First-principles data

HSE gives Ga$_{2}$SbP (space group I$\bar{4}$2d) a calculated E$_{g}$ of 1.62 eV.
r²SCAN predicts that OsLaSi(001) (space group P4/nmm) has an E$_{vac}$ − E$_{F}$ of 2.23 eV.